crystal	space group	system	functional	remark	result	measured
K₂PuHfTe₄	P2/m, monoclinic	-	r²SCAN+rVV10	-	theoretical band gap with SOC 0.00 eV	-
CaAsP	C2, monoclinic	-	r2SCAN	-	compression modulus 45 GPa	-
C₁₈H₂₀Au₂N₈	P-1, triclinic	-	HSE06	-	theoretical energy band gap 3.82 eV	-
CaAu2Sb	Pmmm	-	r2SCAN	-	theoretical band gap with SOC 0.00 eV	-
CaZrGeO₅	C2/c, monoclinic	-	r2SCAN	-	oxygen 2p occupation number per atom 5.1; mean energy of the filled oxygen 2p states measured from the valence band edge -1.92 eV	-
Sr₈Sb₅I	I-4, tetragonal	-	r²SCAN+rVV10	-	mean atoms-in-molecules (AIM) charge on Sr 1.38 e; mean atoms-in-molecules (AIM) charge on Sb -2.03 e; mean atoms-in-molecules (AIM) charge on I -0.93 e	-
Na₆HgCl₈	Fm-3m, cubic	-	r2SCAN	-	compression modulus 23 GPa	-
BaSrPdGa	R3m, rhombohedral	-	r²SCAN+rVV10	metallic, and in good metals electrons carry most of the heat	electronic thermal conductivity at 300 K from the Wiedemann–Franz law (r2SCAN) 8.7 W m⁻¹ K⁻¹; bulk-to-shear modulus ratio 5.04; longitudinal sound velocity 2.32 km s⁻¹; S-wave velocity V_S 0.92 km s⁻¹; Debye sound velocity v_D 1.04 km s⁻¹; Debye temperature θ_D 94 K; theoretical minimum κ_L 0.21 W m⁻¹ K⁻¹	-
YTaRu2	P4/mmm	-	r2SCAN	-	yttrium 4d occupation number per atom 2.1; centroid of the occupied Y 4d PDOS (E_F = 0) -2.57 eV; tantalum 5d occupation number per atom 3.7; centroid of the occupied Ta 5d PDOS (E_F = 0) -3.54 eV; ruthenium 4d occupation number per atom 7.4; centroid of the occupied Ru 4d PDOS (E_F = 0) -2.85 eV	-
CuH₄P₂O₆	P2₁/c, monoclinic	-	r2SCAN	-	critical temperature for antiferromagnetic order 8.9 K; magnetic ordering temperature in the mean-field approximation 13 K; Weiss temperature 5.2 K; magnon bandwidth 9.4 meV; speed of the fastest magnons 2.2 km s⁻¹; min. magnon speed 0.95 km s⁻¹	-
La₂PdCu₃As₄	P-4m2, tetragonal	-	r2SCAN	-	centroid of the occupied Cu 3d PDOS (E_F = 0) -3.48 eV; arsenic 4s occupation number per atom 1.6; centroid of the occupied As 4s PDOS (E_F = 0) -11.43 eV; arsenic 4p occupation number per atom 3.8; centroid of the occupied As 4p PDOS (E_F = 0) -3.74 eV	-
LaMn₅P₃	Cmcm, orthorhombic	-	r2SCAN	-	ħω_p 1.53 eV; r.m.s. Fermi speed 1.80 ×10⁵ m/s; ρλ 40.7 ×10⁻¹⁶ Ω m²; minimum plasma frequency 1.18 eV; ħω_p (max) 1.92 eV; resistivity–mean free path product along the best axis 27.3 ×10⁻¹⁶ Ω m²	-
W₅Mo	Cmmm, orthorhombic	-	r2SCAN	-	imaginary part of the dielectric constant due to interband transitions at 0.5 eV 25; imaginary part of the dielectric constant due to interband transitions at 0.75 eV 30; imaginary part of the dielectric constant due to interband transitions at 1 eV 21; imaginary part of the dielectric constant due to interband transitions at 1.25 eV 18; imaginary part of the dielectric constant due to interband transitions at 1.5 eV 19; imaginary part of the dielectric constant due to interband transitions at 2 eV 25	-
ordered MgTe₀.₇₅Se₀.₂₅	R3m, rhombohedral	-	r²SCAN+rVV10	-	valence-band hole effective mass within the ab plane 0.91 m₀; c-axis hole mass m_h,c 30 m₀	-
Sr2Pt3GaSi4	P-4m2	-	r2SCAN	-	400–700 nm absorption cross section per volume of a sphere in water in the small-particle limit 25 μm²/μm³; 700–1350 nm absorption cross section per volume of a sphere in water in the small-particle limit 5.7 μm²/μm³	-
cinnabar (mercuric sulfide)	P3₂21, trigonal	-	r²SCAN+rVV10	-	m_e* (∥ ab) 0.69 m₀; c-axis electron effective mass 0.36 m₀	HgS (zinc blende, F-43m): electron mass = 0.05 m_e; HgS (β, F-43m): electron mass = 0.028 m_e
YIrGa4	Cmcm	193Ir Mössbauer spectrum	r2SCAN	-	Ir isomer shift relative to Ir metal 0.43 mm/s	-
Ti₃PtGa₂	P4/mmm, tetragonal	-	r2SCAN	-	total magnetic moment per atom 0.00 μB per atom	-
ZrPd₂Zn	Fm-3m, cubic	-	r2SCAN	-	elastic constant C11 174 GPa; elastic constant C12 147 GPa; elastic constant C44 38.2 GPa	-
Cu3MgMn4O12	Im-3	-	HSE06	-	maximum absolute local magnetic moment on Mn (atomic-sphere integration) 2.59 Bohr magnetons; maximum absolute local magnetic moment on Cu (atomic-sphere integration) 0.71 Bohr magnetons	-
Sr₂FeRuO₆	Fm-3m, cubic	-	HSE06	-	theoretical direct band gap 2.37 eV	-
Mg₂ZnSi₂	P-1, triclinic	-	r2SCAN	metallic, and in good metals electrons carry most of the heat	bulk-to-shear modulus ratio 2.78; longitudinal sound velocity 5.64 km s⁻¹; S-wave velocity V_S 2.78 km s⁻¹; Debye sound velocity v_D 3.12 km s⁻¹; Debye temperature θ_D 356 K; theoretical minimum κ_L 0.91 W m⁻¹ K⁻¹	-
Y3NiGa2Al3	P-62m	-	r2SCAN	-	density of states at the Fermi energy 0.27 per eV per atom	-
CsK₂CdH₅	I4/mcm, tetragonal	-	r2SCAN	-	average Bader volume per Cs atom 38.0 Å3; average Bader volume per K atom 23.2 Å3; average Bader volume per Cd atom 25.0 Å3; average Bader volume per H atom 15.2 Å3	-
C₂H₇K₂NO₁₃V₂	P-1, triclinic	-	r²SCAN+U+rVV10	-	electric field gradient V_zz at N 2.92 ×10²¹ V/m²; electric field gradient asymmetry η at the nitrogen nucleus 0.26; absolute value of eQV_zz/h at the nitrogen nucleus 1.45 MHz; highest N NQR frequency 1.18 MHz	-
Ca₆As₂ON	P4/mmm, tetragonal	-	r2SCAN	-	elastic constant C11 126 GPa; elastic constant C12 32.6 GPa; elastic constant C13 32.1 GPa; elastic constant C33 119 GPa; elastic constant C44 45.3 GPa; elastic constant C66 44.2 GPa	-
Ba2Eu(AsO4)2	R-3m	-	r2SCAN	-	m_e* (∥ ab) 0.43 m₀; c-axis electron effective mass 0.42 m₀	-
La2YbSe4	I-42d	-	r²SCAN+rVV10	-	energy above the convex hull 2 meV atom⁻¹; cohesive energy of the solid 5.41 eV/atom; crystal density 7.06 g/cc; formation energy with SOC -2.327 eV/atom	-
Sr₃Pd₃Zn₂	Cmcm, orthorhombic	-	r2SCAN	-	average Bader volume per Sr atom 20.3 Å3; average Bader volume per Pd atom 29.9 Å3; average Bader volume per Zn atom 19.4 Å3	-
RbAmS4	P4/nbm	-	r²SCAN+rVV10	-	electric field gradient V_zz at Rb -4.85 ×10²¹ V/m²; electric field gradient asymmetry η at the rubidium nucleus 0.00; absolute value of eQV_zz/h at the rubidium nucleus 15.6 MHz; highest Rb NQR frequency 7.82 MHz; electric field gradient V_zz at S 24.4 ×10²¹ V/m²; electric field gradient asymmetry η at the sulfur nucleus 0.19	-
SrSbO₂Cl	Cmcm, orthorhombic	-	r2SCAN	-	hole effective mass along a 1.1 m₀; c-axis hole mass m_h,c 3.8 m₀	-
K₂BaS₁₂O₁₂	P2/c, monoclinic	-	r2SCAN	-	theoretical direct band gap 3.12 eV	-